Calculated properties

Crystal, Space group, Theory, Result
In5As4Sb, R3m, MACE-MPA-0 (machine-learned potential), shear modulus (Hill average) 18.72 GPa; Young's modulus (Hill average) 49.71 GPa; elastic constant C11 79.04 GPa; elastic constant C12 35.07 GPa; elastic constant C13 30.09 GPa; elastic constant C33 85.01 GPa
monoclinic Ga2Al2TeSe2S, "Pm, monoclinic", PET-MAD-S 1.6+D3(BJ) (machine-learned potential), shear modulus (Hill average) 17.69 GPa; Young's modulus (Hill average) 44.14 GPa; highest zone-centre vibration of the computed cell 403.3 cm⁻¹; energy of mixing from Ga4TeSe2S and Al4TeSe2S in the Pm structure -27.88 meV/atom; Poisson's ratio (Hill average) 0.247
monoclinic In3GaP3Sb, "Cm, monoclinic", GGA-PBEsol, shear modulus (Hill average) 28.06 GPa; Young's modulus (Hill average) 72.60 GPa; Poisson's ratio (Hill average) 0.294; Vickers hardness (empirical estimate) 4.236 GPa; longitudinal speed of sound in a polycrystal 4.382 km/s; transverse speed of sound in a polycrystal 2.367 km/s
La2S2Se, Immm, PET-OMAD-S (machine-learned potential), shear modulus (Hill average) 11.08 GPa; Young's modulus (Hill average) 30.13 GPa; Poisson's ratio (Hill average) 0.359; longitudinal speed of sound in a polycrystal 3.435 km/s; transverse speed of sound in a polycrystal 1.609 km/s; elastic Debye temperature 168.7 K
rhombohedral NbSiC2, "R3m, rhombohedral", PET-OMAD-S (machine-learned potential), shear modulus (Hill average) 77.50 GPa; Young's modulus (Hill average) 205.5 GPa; elastic constant C11 330.4 GPa; elastic constant C12 103.3 GPa; elastic constant C13 133.6 GPa; elastic constant C33 373.5 GPa
SrMg2In3Pd2, Cm, SevenNet-0 (machine-learned potential), shear modulus (Hill average) 14.73 GPa; Young's modulus (Hill average) 40.49 GPa; highest zone-centre vibration of the computed cell 282.4 cm⁻¹; energy of mixing from SrMg5Pd2 and SrIn5Pd2 in the Immm structure -66.96 meV/atom; Poisson's ratio (Hill average) 0.374; longitudinal speed of sound in a polycrystal 3.452 km/s
tetragonal RhRu3Mo2Si2, "I4mm, tetragonal", PET-OMat-S (machine-learned potential), shear modulus (Hill average) 130.4 GPa; Young's modulus (Hill average) 334.3 GPa; highest zone-centre vibration of the computed cell 359.8 cm⁻¹; Poisson's ratio (Hill average) 0.282; longitudinal speed of sound in a polycrystal 6.579 km/s; transverse speed of sound in a polycrystal 3.626 km/s
orthorhombic mercury(II) sulfate, "Pmn2_1, orthorhombic", PET-OMAD-S (machine-learned potential), shear modulus (Hill average) 20.26 GPa; Young's modulus (Hill average) 55.07 GPa; Poisson's ratio (Hill average) 0.359; longitudinal speed of sound in a polycrystal 3.790 km/s; transverse speed of sound in a polycrystal 1.778 km/s; elastic Debye temperature 254.7 K
trigonal GaNaPH, "P3m1, trigonal", PET-MAD-S 1.6 (machine-learned potential), shear modulus (Hill average) 29.00 GPa; Young's modulus (Hill average) 70.40 GPa; elastic constant C11 122.0 GPa; elastic constant C12 32.05 GPa; elastic constant C13 15.10 GPa; elastic constant C33 46.27 GPa
orthorhombic NbSi2C3, "Imm2, orthorhombic", PET-OMat-S (machine-learned potential), shear modulus (Hill average) 77.54 GPa; Young's modulus (Hill average) 204.8 GPa; Poisson's ratio (Hill average) 0.321; longitudinal speed of sound in a polycrystal 8.197 km/s; transverse speed of sound in a polycrystal 4.213 km/s; elastic Debye temperature 618.3 K
hexagonal NbKTe2, "P-6m2, hexagonal", PET-OMat-S (machine-learned potential), shear modulus (Hill average) 24.03 GPa; Young's modulus (Hill average) 61.22 GPa; elastic constant C11 82.62 GPa; elastic constant C12 38.94 GPa; elastic constant C13 21.49 GPa; elastic constant C33 78.84 GPa
rhombohedral BiInTe2, "R3m, rhombohedral", DFT-LDA, shear modulus (Hill average) 17.04 GPa; Young's modulus (Hill average) 43.89 GPa; elastic constant C11 49.22 GPa; elastic constant C12 20.49 GPa; elastic constant C13 26.72 GPa; elastic constant C33 71.01 GPa
cubic HfMg6O8, "Fm-3m, cubic", GGA-PBEsol, shear modulus (Hill average) 93.56 GPa; Young's modulus (Hill average) 226.7 GPa; elastic constant C11 221.7 GPa; elastic constant C12 85.54 GPa; elastic constant C44 115.8 GPa
orthorhombic Cu4CaBaSi4N2, "Cmmm, orthorhombic", PET-OMAD-S (machine-learned potential), shear modulus (Hill average) 40.52 GPa; Young's modulus (Hill average) 107.3 GPa; highest zone-centre vibration of the computed cell 994.0 cm⁻¹; Poisson's ratio (Hill average) 0.325; longitudinal speed of sound in a polycrystal 5.518 km/s; transverse speed of sound in a polycrystal 2.812 km/s
cubic Ag5Ca, "F-43m, cubic", MACE-MPA-0 (machine-learned potential), shear modulus (Hill average) 23.72 GPa; Young's modulus (Hill average) 62.85 GPa; elastic constant C11 83.36 GPa; elastic constant C12 48.16 GPa; elastic constant C44 28.96 GPa; Poisson's ratio (Hill average) 0.325
monoclinic indium orthoniobate, "C2/m, monoclinic", r²SCAN, shear modulus (Hill average) 46.36 GPa; Young's modulus (Hill average) 127.2 GPa; highest zone-centre vibration of the computed cell 900.3 cm⁻¹; Poisson's ratio (Hill average) 0.372; longitudinal speed of sound in a polycrystal 6.584 km/s; transverse speed of sound in a polycrystal 2.971 km/s